DFT results

formula, system, theory, remark, "Ta 4f7/2 BE (vs. E_F, one-point calibration to experiment) [eV]", E_B(Ta 4f7/2) − E_B(substrate Ta 4f7/2) [eV]
clean Ta(110), "surface Ta atom (bonded to H and 10 Ta, and to 2 C of the adsorbate; 0.1 Å above the adsorbate-free surface's top heavy atom) beside intact adsorbed acetylacetone (enol), at a coverage of 0.81/nm²", PBEsol ΔSCF on r2SCAN+rVV10 geometries, "its lab check passed, but had no case like this", 22.13, 0.56